SiBrI(ads) → SiBr(ads) + I(ads) on Si-terminated C54-phase TiSi₂(111) was studied in optB88-vdW//rev-vdW-DF2 (remark: the same calculation in rev-vdW-DF2 missed its lab check; no saddle, as the path falls straight to the products), where its E_max(proposed path) − E(adsorbed reactant) equals 0.23 eV.